Calculated properties

With transition-state theory on ωB97M-V//r2SCAN+rVV10, we obtain for the reaction OMe* + aniline → NHPh* + MeOH on α-cristobalite SiO2(101) with a surface OCH3 density of 4.9 nm⁻² (at a gas pressure of 10 Pa, in a 1.63 nm² simulation cell) (remark: r2SCAN+rVV10 missed its lab check on sticking probabilities) a log10 of the net rate per site in s⁻¹, ignoring competing reactions (150 °C) of -18.4, a log10 of the net rate per site in s⁻¹, ignoring competing reactions (250 °C) of -15.3, a log10 of the net rate per site in s⁻¹, ignoring competing reactions (350 °C) of -13.2 and a log10 of the net rate per site in s⁻¹, ignoring competing reactions (450 °C) of -11.6.
With transition-state theory on r2SCAN+rVV10, we obtain for the reaction [C5H7O2]* + HfCp(NMe2)3 → NMe2* + [C5H7O2]Hf(C5H5)(NMe2)2* (HfCp(NMe2)3 = (cyclopentadienyl)tris(dimethylamido)hafnium) at a full inhibitor layer of acetylacetone (enol) (bound by Hacac → C5H7O2* + ½ H2; 2.7 per nm²) on clean tungsten (110) surface (at a gas pressure of 10 Pa, in a 1.48 nm² simulation cell) (remark: not checked against measurements; from a constrained structure, not a true saddle; the final products' energy is unknown; with estimated vibrations) a log10 of the net rate per site in s⁻¹, ignoring competing reactions (150 °C) of -52.0, a log10 of the net rate per site in s⁻¹, ignoring competing reactions (250 °C) of -43.4 and a log10 of the net rate per site in s⁻¹, ignoring competing reactions (350 °C) of -37.6.
With transition-state theory on optB88-vdW//r2SCAN+rVV10, we obtain for the reaction O-H* + Mo(PhEt)2 → O-Mo(PhEt)(PhEt·H)* (Mo(PhEt)2 = bis(ethylbenzene)molybdenum) at a full inhibitor layer of ethanol (bound by EtOH + OH* → C2H5O* + H2O; 5.4 per nm²), less one molecule per cell, on a-Al2O3 slab with 7.2 surface OH per nm² (at a gas pressure of 10 Pa, in a 1.11 nm² simulation cell) (remark: not checked against measurements; a spectator ligand has slipped on or left its metal; an unconfirmed saddle; crowded by its periodic images; one patch of a glass that a learned potential made; the product can fall back, so it assumes a further step that takes 1 s; the slab has a lower form; with estimated vibrations) a log10 of the net rate per site in s⁻¹, ignoring competing reactions (150 °C) of -30.0, a log10 of the net rate per site in s⁻¹, ignoring competing reactions (250 °C) of -27.2 and a log10 of the net rate per site in s⁻¹, ignoring competing reactions (350 °C) of -25.4.
With transition-state theory on optB88-vdW//r2SCAN+rVV10, we obtain for the reaction SiH2(NEt2)2 → C8H21N2Si* + H* (by C-H scission; SiH2(NEt2)2 = bis(diethylamino)silane) at a full inhibitor layer of butanethiol (bound by BuSH → C4H9S* + ½ H2; 5.9 per nm²) on clean molybdenum (110) surface (at a gas pressure of 10 Pa, in a 1.54 nm² simulation cell) (remark: not checked against measurements; from a constrained structure, not a true saddle; the final products' energy is unknown; with estimated vibrations) a log10 of the net rate per site in s⁻¹, ignoring competing reactions (150 °C) of -56.0, a log10 of the net rate per site in s⁻¹, ignoring competing reactions (250 °C) of -45.9 and a log10 of the net rate per site in s⁻¹, ignoring competing reactions (350 °C) of -39.1.
Calculations on the reaction MoCl5 → MoCl4* + Cl* at a full inhibitor layer of butanethiol (bound by BuSH → C4H9S* + ½ H2; 5.6 per nm²) on bare TiN(100) (1.78 nm² cell, gas at 10 Pa) with transition-state theory on rev-vdW-DF2//r2SCAN+rVV10 (remark: not checked against measurements; from a constrained structure, not a true saddle; its electronic state is in doubt; other bonds change too; the adsorbed precursor is ionized, so this holds only at about one per cell; the inhibitors move aside, over an unknown barrier; the product can fall back, so it assumes a further step that takes 1 s; the reference layer relaxed to a lower form; the top may be a constrained point on the way into the layer; with estimated vibrations) yield a log10 of the net rate per site in s⁻¹, ignoring competing reactions (250 °C) of -22.8, a log10 of the net rate per site in s⁻¹, ignoring competing reactions (400 °C) of -18.0 and a log10 of the net rate per site in s⁻¹, ignoring competing reactions (550 °C) of -16.8.
With transition-state theory on optB88-vdW//r2SCAN+rVV10, we obtain for the reaction [C6H5N]H* + Hf(OtBu)4 → [C6H5N]Hf(OtBu)3* + tBuOH (Hf(OtBu)4 = tetrakis(tert-butoxo)hafnium) at a full inhibitor layer of aniline (bound by aniline → C6H6N* + ½ H2; 1.9 per nm²) on bare Ru(0001) (1.57 nm² cell, gas at 10 Pa) (remark: not checked against measurements; with estimated vibrations) a log10 of the net rate per site in s⁻¹, ignoring competing reactions (150 °C) of 1.2, a log10 of the net rate per site in s⁻¹, ignoring competing reactions (250 °C) of 0.6 and a log10 of the net rate per site in s⁻¹, ignoring competing reactions (350 °C) of -0.1.
With transition-state theory on optB88-vdW//r2SCAN+rVV10, we obtain for the reaction Ru(EtCp)2 → Ru(EtCp)* + EtCp* (Ru(EtCp)2 = bis(ethylcyclopentadienyl)ruthenium) at a full inhibitor layer of acetic acid (bound by AcOH → C2H3O2* + ½ H2; 6.7 per nm²), less one molecule per cell, on clean copper (111) surface (at a gas pressure of 10 Pa, in a 1.48 nm² simulation cell) (remark: not checked against measurements; a product has no bond to the surface, and might desorb; an unconfirmed saddle; the inhibitors move aside, over an unknown barrier; the product can fall back, so it assumes a further step that takes 1 s; with estimated vibrations) a log10 of the net rate per site in s⁻¹, ignoring competing reactions (150 °C) of -31.7, a log10 of the net rate per site in s⁻¹, ignoring competing reactions (250 °C) of -27.0 and a log10 of the net rate per site in s⁻¹, ignoring competing reactions (350 °C) of -24.7.
Calculations on the reaction O-H* + Ru(tmm)(CO)3 → O-Ru(CO)3(tmm·H)* (Ru(tmm)(CO)3 = tricarbonyl(trimethylenemethane)ruthenium) at a full inhibitor layer of bis(dimethylamino)dimethylsilane (bound by SiMe2(NMe2)2 + H* → SiC4H12N* + C2H7N; 1.7 per nm²) on a-HfO2 slab with 6.7 surface OH per nm² (at a gas pressure of 10 Pa, in a 1.19 nm² simulation cell) with transition-state theory on optB88-vdW//r2SCAN+rVV10 (remark: not checked against measurements; one patch of a glass that a learned potential made; the product can fall back, so it assumes a further step that takes 1 s; with estimated vibrations) yield a log10 of the net rate per site in s⁻¹, ignoring competing reactions (150 °C) of -26.4, a log10 of the net rate per site in s⁻¹, ignoring competing reactions (250 °C) of -24.1 and a log10 of the net rate per site in s⁻¹, ignoring competing reactions (350 °C) of -22.6.
With transition-state theory on HSE06-D3(BJ)//r2SCAN+rVV10, we obtain for the reaction [C2F3O2]* + Hf(NMe2)4 → NMe2* + [C2F3O2]Hf(NMe2)3 (Hf(NMe2)4 = tetrakis(dimethylamido)hafnium) at a full inhibitor layer of CF3COOH (bound by CF3COOH + NH2* → C2O2F3* + NH3; 3.4 per nm²), less one molecule per cell, on amorphous Si3N4 with 4.3×10¹⁴ cm⁻² NH2 and 4.3×10¹⁴ cm⁻² NH (at a gas pressure of 10 Pa, in a 1.16 nm² simulation cell) (remark: not checked against measurements; an unconfirmed saddle; its edge-sharing tetrahedra may be unusually reactive; one patch of a glass that a learned potential made; the slab has a lower form; with estimated vibrations) a log10 of the net rate per site in s⁻¹, ignoring competing reactions (150 °C) of -25.3, a log10 of the net rate per site in s⁻¹, ignoring competing reactions (250 °C) of -21.6 and a log10 of the net rate per site in s⁻¹, ignoring competing reactions (350 °C) of -19.1.
With transition-state theory on rev-vdW-DF2//r2SCAN+rVV10, we obtain for the reaction Ru(tmm)(CO)3 → Ru(tmm)(CO)2* + CO (Ru(tmm)(CO)3 = tricarbonyl(trimethylenemethane)ruthenium) at a full inhibitor layer of bis(dimethylamino)dimethylsilane (bound by SiMe2(NMe2)2 + H* → SiC4H12N* + C2H7N; 2.0 per nm²), less one molecule per cell, on amorphous TiO2 with 4.1 OH per nm² (1.46 nm² cell, gas at 10 Pa) (remark: not checked against measurements; one patch of a glass that a learned potential made; with estimated vibrations) a log10 of the net rate per site in s⁻¹, ignoring competing reactions (150 °C) of -14.2, a log10 of the net rate per site in s⁻¹, ignoring competing reactions (250 °C) of -11.7 and a log10 of the net rate per site in s⁻¹, ignoring competing reactions (350 °C) of -9.9.
With transition-state theory on HSE06-D3(BJ)//r2SCAN+rVV10, we obtain for the reaction Ru(C6H6)(chd) → C12H13Ru* + H* (by C-H scission, and then H2O leaves to the gas, taking the surface's OH with it; Ru(C6H6)(chd) = (benzene)(1,3-cyclohexadiene)ruthenium) on model native oxide of Cu: Cu2O(100), bridging OH coverage 5.6 per nm² (at a gas pressure of 10 Pa, in a 1.43 nm² simulation cell) (remark: r2SCAN+rVV10 missed its lab check on sticking probabilities; a lower path may exist; an upper limit) a log10 of the net rate per site in s⁻¹, ignoring competing reactions (150 °C) of -7.1, a log10 of the net rate per site in s⁻¹, ignoring competing reactions (250 °C) of -5.9, a log10 of the net rate per site in s⁻¹, ignoring competing reactions (350 °C) of -5.0 and a log10 of the net rate per site in s⁻¹, ignoring competing reactions (450 °C) of -4.3.